sapphire (Al₂O₃), Mg_Al–Hf_Al, charge 0, atom: Hf with 6 O at 1.95 to 2.15 Å, part of the defect; DFT-r2SCAN; ground-state Bader charge of Hf 2.59 e
homogeneous gas reaction SiH(CH₃)₃ + GeH₂ → CH₃Si(CH₃)₂GeH₃ (bond insertion); ωB97M-V//ωB97X-D3(BJ) (remark: this method missed its lab check on activation energies; a lower saddle may exist); enthalpy of the singlet transition state relative to the separated reactants at 298 K -27.0 kJ mol⁻¹
amorphous indium gallium zinc oxide with an atomic ratio of In:Ga:Zn = 2:3:1, O atom (bonded to 3 In and 1 Zn; 2.71 Å from the defect) at an O vacancy with one H 3.4 Å away (charge -1; as H on metal; the missing O was bonded to 2 In, 1 Ga and 1 Zn; the metals nearest to the vacant site are In at 1.5 Å, In at 1.8 Å, In at 2.6 Å, In at 2.8 Å and Ga at 3.4 Å); DFT-r2SCAN (remark: not checked against measurements; a learned potential made the glass; metals trap two of the electrons, and in HSE06 such forms are almost never as stable as charge +1; without the cell's charged background, about 0.2 eV higher per unit of positive charge; with the core hole its sign may differ); O 1s BE shift (initial state only) vs. mean O BE of the defect-free film -0.39 eV; initial-state ΔBE(O 1s) vs. the same atom without the defect 0.21 eV
amorphous indium gallium zinc oxide with an atomic ratio of In:Ga:Zn = 1:4:1, O atom (bonded to 3 Ga; to 1 In and 2 Ga without the defect; 3.26 Å from the defect) at an O vacancy holding one H (charge -1; as H on metal; the missing O was bonded to 1 In, 1 Ga and 1 Zn; nearest metals Ga at 1.7 Å, In at 2.0 Å, Zn at 2.2 Å, Ga at 3.2 Å and Ga at 3.7 Å); LAK on r²SCAN geometries (remark: such values missed their lab check; a learned potential made the glass; metals trap two of the electrons, and in HSE06 such forms are almost never as stable as charge +1); ¹⁷O C_Q 6.10 MHz
Si–H bond of the SiGe model cluster SiH(GeH₃)₂–H oxidized by aqueous H₂O₂ in the presence of NH₃, 3 additional explicit water molecules, 1 M preassociated etchant, stepwise oxidation; ωB97M-V/C-PCM//B3LYP-D4 (remark: this method missed its lab check); maximum Gibbs energy rise from the reactants or any minimum to a later transition state at 25 °C 119.0 kJ mol⁻¹; log10 of the reaction rate per bond in 1/s from the Eyring equation at 25 °C with the preassociated etchant complex at 1 M -8.1
P at the interface of a Σ13 (510)[001] symmetric tilt bicrystal of fcc Cu, substitutional at Cu site, 3.07 solute atoms/nm²; r²SCAN + Landauer transport (remark: this method missed its lab check on pure metals' clean boundaries; may not be converged); impurity-induced excess boundary resistance (resistance × area) 0.239 fΩ m²; RA product 0.351 fΩ m²; mean probability of electron backscattering at the interface 28.4 %; G/A (Landauer) 0.8086 ×10¹⁵ S/m²
free-standing (001) slab of polar orthorhombic (Pca21) HfO₂ with 6 cation layers, polar axis [001], 1 H₂O added to each side of the 26 Å² surface cell, positive and negative refer to the as-cut polarization; LDA on r²SCAN+rVV10 geometries (remark: the same calculation in r2SCAN+rVV10 missed its lab check; the film left that phase as it relaxed, and what it became depends on the search; rough, as the bare film leaves this phase); [E(slab + n H₂O) − E(bare slab) − n E(H₂O)]/n -2.285 eV
reaction Sc(Me-amd)Cp2* → Sc(cyclo[CCHCHCHCH])(Me-amd)(Cp)* + H* on Al/Sc-terminated Al3Sc(111) precovered with 6.9 CH3 per nm², 2.03 nm² cell, Me-amd: N,N'-dimethylacetamidinate; RPBE//rev-vdW-DF2; energy of the activated complex relative to the reactant in the gas phase 3.35 eV
H-terminated 4H-SiC(000-1) (one H per top C) with 6.1 H per nm² replaced by I, surface unit cell of 0.98 nm²; r²SCAN+rVV10 (remark: from a provisional projection; on the hexagonally stacked one of this polytype's two terraces); mean ICOHP of the intact C–Si back bonds before modification, for surface C bonded to 1 I of the added atoms -7.27 eV; mean ICOHP of remaining carbon–silicon back bonds after the modification at surface C attached to 1 added I -7.31 eV
tetragonal ZrSiO₄ (space group I4₁/amd), N_O–La_Zr, charge +1, spin 1/2, about C1 symmetry, nucleus: La with 7 O at 2.29 to 2.47 Å and 1 N at 2.64 Å, part of the defect, 2.64 Å from the atom with the most spin; r²SCAN on HSE06 geometries (remark: a lower, rearranged state exists); N↑ − N↓ in the atom's Voronoi cell 0.016 electrons
Ge(110) with one H on every top Ge atom after H→Br exchange of 6.6 per nm², removal of one surface atom as GeBr2(g), surface unit cell of 1.36 nm²; HSE06//r²SCAN+rVV10 (remark: not checked against measurements; an upper bound); lowest removal energy found among the sites, with any ligands supplied by the surface 2.13 eV
V2AlC (space group P63/mmc), Ir migration by the vacancy mechanism, on Al's site, paired with a vacancy of Al; RPBE on r²SCAN geometries (remark: the same calculation in r2SCAN missed its lab check; diffusion in real samples may be far faster); activation energy of diffusion with equilibrium vacancies, referenced to bulk Al 3.75 eV